DFT results

Crystal	Space group	Case	Theory	Remark	Result
Mn2ZnO6(10-11)	P-31m, #162	11.9 Å thick film	HSE	doubtful: it includes the strain energy of another functional's geometry	surface energy 0.51 J/m²
Cu3AgGa2Al2Te8	C2, #5	-	GGA-PBEsol	-	energy of mixing from Cu2GaAlTe4 and Ag2GaAlTe4 in the I-42m structure 3.110 meV/atom
MgC2	P42/mnm	Ge substituting for Mg, 1 in 16	BLYP	-	calculated widest gap near the Fermi level 1.443 eV; calculated gap between filled and empty levels 1.443 eV
Ti2NiAl3	P63/mmc	(10-10) surface, 4.4 Å film	HSE	-	calculated band gap 0.00 eV
Sc3Ir2In3(10-10)	P-62m, #189	19.2 Å thick film	HSE	-	calculated band gap 0.00 eV
LaPtAu3	Imm2, #44	-	HSE	-	transverse speed of sound in a polycrystal 0.971 km/s; elastic Debye temperature 119.0 K
ordered Cu3In0.5Ga0.5	P-6m2, #187	In(Cu)^{×} (site 1 of 2), 24-atom supercell	r²SCAN	-	mean outward shift of the defect site's first shell of neighbours 0.080 Å; largest shift of a host atom 0.133 Å
Sc3Pt2Ag3(10-10)	P-62m, #189	18.8 Å thick film	r2SCAN+SOC	-	density of states within about 0.2 eV of the Fermi level 0.635 states/eV per atom
Co4Pd(11-20)	R-3m, #166	6.3 Å thick film	HSE	doubtful: it includes the strain energy of another functional's geometry	surface energy 1.56 J/m²
Ta3W3C2N4	P3m1, #156	Vac(Ta)^{×} (site 1 of 3), supercell size: 48 atoms, reference: pure elements	LDA	doubtful: it includes the strain energy of another functional's geometry	defect formation energy 3.85 eV
Np2Pt2In(100)	P4/mbm, #127	7.6 Å thick film	vdW-DF2	not the ground state	net moment 1.59 μB per atom
Cu11Sb3	Pm, #6	Cu(Sb)^{×} (site 1 of 3), Cu-rich case, periodic cell with 28 atoms	LDA	doubtful: it includes the strain energy of another functional's geometry	defect formation energy 0.66 eV
SrCa2Zn3(110)	P4/mmm, #123	10.4 Å thick film	HSE	doubtful: it includes the strain energy of another functional's geometry	surface energy 0.62 J/m²
CrNiN2(110)	I-42d, #122	9.1 Å thick film	r²SCAN	doubtful	net moment 0.00 μB per atom
KNaGe2As2	P3m1	-	r²SCAN	-	volume 25.3 Å³ per atom
CaSe2O5(001)	C2/c, #15	13.4 Å thick film	GGA-PBEsol	-	electron affinity 3.28 eV
WMoRuNi	Pmmm, #47	W(Ni)^{×}, supercell size: 32 atoms, reference: pure elements	PET-OMat-S (machine-learned potential)	-	defect formation energy 1.52 eV
Ag2CuSnSe4	I-4, #82	Cu(Sn)^{×}, supercell size: 32 atoms, reference: pure elements	LDA	doubtful: it includes the strain energy of another functional's geometry	defect formation energy 1.94 eV
PbB4O7	Pmn21	In substituting for Pb, 1 in 4	HSE	-	lattice constant a 10.86 Å; lattice constant b 4.450 Å; lattice constant c 4.237 Å; mean distance from the doped site to its 5 nearest neighbours 2.412 Å; change in volume per atom -0.376 %
MgTiTa	P4/nmm, #129	-	HSE	-	elastic constant C33 92.27 GPa; elastic constant C44 75.67 GPa; Poisson's ratio (Hill average) 0.246
Co3Ni8	C2/m, #12	-	GGA-PBEsol	-	lowest optical phonon at the zone centre (negative if imaginary) 121.8 cm⁻¹
CaMg4Au2	P4_2/mnm, #136	Mg(Au)^{×}, supercell size: 28 atoms, reference: pure elements	MS1	doubtful: it includes the strain energy of another functional's geometry	defect formation energy 2.42 eV
Mn2Ga5	-	(100) slab, thickness ~9 Å, Sn replacing the outermost Ga atoms	r²SCAN	-	net moment 0.91 μB per atom
HfNb2MoC4(010)	C2/m, #12	7.9 Å thick film	LDA	-	density of states within about 0.2 eV of the Fermi level 0.531 states/eV per atom
Cu3AsSe4	I-42m	V substituting for Cu (site 2 of 2), 6.67% V	GGA-PBEsol	-	density of states within about 0.4 eV of the Fermi level 0.384 states/eV per atom
ordered LaAgSi0.5Sn0.5(11-20)	P3m1, #156	9.3 Å thick film	GGA-PBEsol	doubtful	density of states within about 0.2 eV of the Fermi level 0.438 states/eV per atom
HfZr2TiN4	C2/m	(010) surface, 7.9 Å film	HSE	-	work function 3.08 eV
La3CoAl3Sn2	P31m, #157	Co(La)^{×}, supercell size: 27 atoms, reference: pure elements	PET-OMat-S (machine-learned potential)	-	defect formation energy 3.24 eV
Au3Ag7Sn	P3m1, #156	Au(Ag)^{×} (next to 7 Ag, 2 Au and 2 Sn), supercell size: 33 atoms, reference: pure elements	optB88-vdW	doubtful: it includes the strain energy of another functional's geometry	defect formation energy -0.13 eV
Ti2W7	P-3m1, #164	Ta(W) (next to 4 Ti and 10 W), 1 out of 28	r²SCAN	-	lattice constant a 4.488 Å; lattice constant c 8.188 Å; mean distance from the doped site to its 14 nearest neighbours 2.939 Å; change in volume per atom 0.419 %
TiNbAl6	C2/m, #12	Vac(Al)^{×} (next to 8 Al, 2 Nb and 2 Ti), supercell size: 24 atoms, reference: pure elements	PET-OMAD-S (machine-learned potential)	-	defect formation energy 2.18 eV
ordered In0.1Ga0.1Al0.8P0.8Sb0.2	C2, #5	-	GGA-PBEsol	-	hole mass (harmonic mean over directions) 0.323 m_e; energy of mixing from InAl4P4Sb and GaAl4P4Sb in the Imm2 structure 0.648 meV/atom